Computed values

Compound, Space group, System, Theory, Remark, Result
monoclinic HfO2, P21/c, "N on O's site next to Ta on Hf's site, on the O site with 4 Hf neighbours at a mean 2.20 Å, net spin 1 μB at charge +1 and 0 μB at charge 0, in a metastable form at charge +1", r²SCAN, one charge is never the lowest (negative U); the host also self-traps holes; such energies were too low in their lab check, E_abs for hole photoemission to the valence band from q = +1 (vertical) 1.70 eV
zinc-blende CdTe, F-43m, "Sb on Cd's site, net spin 0 μB at charge +1 and 1 μB at charge 0", r²SCAN, such energies were too low in their lab check, "E_opt (vertical), electron photoionization to the conduction band from charge 0 0.77 eV; vertical emission energy for radiative capture of a hole by the defect in charge state 0 0.40 eV"
beta-Si3N4, P63/m, "Si on N's site next to interstitial H, on the N site with 3 Si neighbours at a mean 1.74 Å, net spin 0 μB at charge 0 and 1 μB at charge -1", HSE, one charge is never the lowest (negative U); such energies were too low in their lab check, "E_opt (vertical), electron photoionization to the conduction band from charge -1 2.57 eV; vertical emission energy for radiative capture of a hole by the defect in charge state -1 3.20 eV"
anatase TiO2, I41/amd, "Ni on Ti's site, net spin 1 μB at charge +1 and 0 μB at charge 0", r²SCAN, the same atoms are lower as another defect; the host also self-traps holes; such energies were too low in their lab check, E_abs for hole photoemission to the valence band from q = +1 (vertical) 1.26 eV
Ge, -, "substitutional bismuth impurity neighboring an oxygen interstitial, net spin moment: 1 μB for charge 0, 0 μB for charge -1", HISS, one charge is never the lowest (negative U); the pair isn't bound at some charges; such values missed their lab check, "E_opt (vertical), electron photoionization to the conduction band from charge -1 0.75 eV; vertical emission energy for radiative capture of a hole by the defect in charge state -1 0.31 eV"
ZnO, -, "copper atom occupying a zinc lattice site neighboring a zinc vacancy defect, total magnetic moment 2 μB for q = -1 and 1 μB for q = -2, metastable configuration at q = -1", r²SCAN, such energies were too low in their lab check, "E_opt (vertical), electron photoionization to the conduction band from charge -2 0.78 eV; vertical emission energy for radiative capture of a hole by the defect in charge state -2 0.48 eV"
ordered Hf0.5Zr0.5O2, Pc, "magnesium atom occupying a hafnium lattice site neighboring a hydrogen interstitial, total magnetic moment 1 μB for q = 0 and 0 μB for q = -1, metastable configuration at q = -1", HISS, one charge is never the lowest (negative U); the host also self-traps holes; such values missed their lab check, E_abs for hole photoemission to the valence band from q = 0 (vertical) 3.14 eV
rutile SnO2, -, "tin vacancy defect, total magnetic moment 1 μB for q = -1 and 2 μB for q = -2, metastable configuration at q = -1", HSE, may be a broken-symmetry spin state; one charge is never the lowest (negative U); such energies were too low in their lab check, "E_opt (vertical), electron photoionization to the conduction band from charge -2 2.12 eV; vertical emission energy for radiative capture of a hole by the defect in charge state -2 0.74 eV"